{"formula": "clean TiN(100)", "case": "ordered monolayer of the phosphonic acid C12H27O3P (R-PO(OH)2 → RPO3* + H2, R = dodecyl), molecular coverage 4.48 nm⁻², 2 per periodic cell", "xc": "rev-vdW-DF2", "remark": "not checked against measurements", "reaction energy per molecule (from the uncoated surface and the gas, negative if favourable) [eV]": -3.44, "reaction energy per area (from the uncoated surface and the gas, negative if favourable) [eV/nm²]": -15.4, "work function of the uncoated surface [eV]": 3.19}
{"formula": "bare α-Al2O3(0001)", "case": "ordered monolayer of the alcohol C4H10O (R-OH → RO* + H*, R = butyl, H* on a surface anion), 2.56 molecules per nm², 1 per cell", "xc": "rev-vdW-DF2", "remark": "not checked against measurements", "reaction energy per molecule (from the uncoated surface and the gas, negative if favourable) [eV]": -2.17, "reaction energy per area (from the uncoated surface and the gas, negative if favourable) [eV/nm²]": -5.6}
{"formula": "pristine Cu(111)", "case": "ordered monolayer of the phosphonic acid C18H39O3P (R-PO(OH)2 → RPO3* + H2, R = octadecyl), molecular coverage 3.64 nm⁻², 1 per periodic cell", "xc": "r²SCAN+rVV10 on rev-vdW-DF2 geometries", "remark": "not checked against measurements", "reaction energy per molecule (from the uncoated surface and the gas, negative if favourable) [eV]": -2.03, "work function of the uncoated surface [eV]": 4.95}
{"formula": "pristine Ru(0001)", "case": "ordered monolayer of the thiol C2H6S (R-SH → RS* + ½ H2, R = ethyl), molecular coverage 3.97 nm⁻², 1 per periodic cell", "xc": "BEEF-vdW on rev-vdW-DF2 geometries", "remark": "not checked against measurements", "reaction energy per molecule (from the uncoated surface and the gas, negative if favourable) [eV]": -1.83, "work function of the uncoated surface [eV]": 5.23}
{"formula": "pristine m-HfO2(-111)", "case": "ordered monolayer of the sulfonic acid C6H6O3S (R-SO3H → RSO3* + H*, R = phenyl, H* on a surface anion), molecular coverage 4.58 nm⁻², 2 per periodic cell", "xc": "optB88-vdW on rev-vdW-DF2 geometries", "remark": "not checked against measurements", "reaction energy per molecule (from the uncoated surface and the gas, negative if favourable) [eV]": -2.83}
{"formula": "pristine W(110)", "case": "ordered monolayer of the thiol C12H10S (R-SH → RS* + ½ H2, R = biphenyl-4-yl), molecular coverage 4.04 nm⁻², 2 per periodic cell", "xc": "r²SCAN+rVV10 on rev-vdW-DF2 geometries", "remark": "not checked against measurements", "reaction energy per molecule (from the uncoated surface and the gas, negative if favourable) [eV]": -3.29, "work function of the uncoated surface [eV]": 5.02}
{"formula": "pristine Mo(110)", "case": "ordered monolayer of the carboxylic acid C9H18O2 (R-COOH → RCOO* + ½ H2, R = octyl), molecular coverage 4.77 nm⁻², 1 per periodic cell", "xc": "optB88-vdW on rev-vdW-DF2 geometries", "remark": "not checked against measurements; a carboxylate has bent over, and binds through its carbon too", "reaction energy per molecule (from the uncoated surface and the gas, negative if favourable) [eV]": -3.20}
{"formula": "bare Co(0001)", "case": "ordered monolayer of the carboxylic acid C5H10O2 (R-COOH → RCOO* + ½ H2, R = butyl), 4.76 molecules per nm², 1 per cell", "xc": "BEEF-vdW on rev-vdW-DF2 geometries", "remark": "not checked against measurements", "reaction energy per molecule (from the uncoated surface and the gas, negative if favourable) [eV]": -1.00, "work function of the uncoated surface [eV]": 5.14}
{"formula": "clean anatase TiO2(101) surface", "case": "ordered monolayer of the phosphonic acid C8H19O3P (R-PO(OH)2 → RPO3H* + H*, R = octyl, H* on a surface anion), molecular coverage 2.58 nm⁻², 1 per periodic cell", "xc": "optB88-vdW on rev-vdW-DF2 geometries", "remark": "not checked against measurements", "reaction energy per molecule (from the uncoated surface and the gas, negative if favourable) [eV]": -3.20}
{"formula": "bare Cu2O(111)", "case": "ordered monolayer of the thiol C7H8S (R-SH → RS* + H*, R = benzyl, H* on a surface anion), 4.84 molecules per nm², 3 per cell", "xc": "rev-vdW-DF2", "remark": "not checked against measurements; a non-stoichiometric surface may be more stable; the molecules pull a cation off the surface, and may etch it", "reaction energy per molecule (from the uncoated surface and the gas, negative if favourable) [eV]": -2.00, "reaction energy per area (from the uncoated surface and the gas, negative if favourable) [eV/nm²]": -9.7}
{"formula": "α-quartz SiO2(0001) with 9.7 geminal silanols per nm²", "case": "ordered monolayer of the aminosilane C8H21NSi (O-H* + R-SiMe2(NMe2) → O-SiMe2R* + HNMe2, R = butyl), 2.44 molecules per nm², 2 per cell", "xc": "rev-vdW-DF2", "remark": "not checked against measurements", "reaction energy per molecule (from the uncoated surface and the gas, negative if favourable) [eV]": -0.80, "reaction energy per area (from the uncoated surface and the gas, negative if favourable) [eV/nm²]": -1.9}